Calculated properties

Within DFT-r2SCAN, Os impurity in NiAl (#221) (element-rich limits at μ_i = μ_i(pure element) or where a vacancy formation energy reaches zero, other compounds neglected) (remark: this method missed its lab check) is found to have an activation energy for Ni-vacancy-mediated diffusion at equilibrium under Ni-rich conditions, referenced to the most stable site of 4.98 eV and an equilibrium activation energy Q for diffusion via Ni vacancies in the Al-rich limit, measured from its lowest-energy site of 3.92 eV.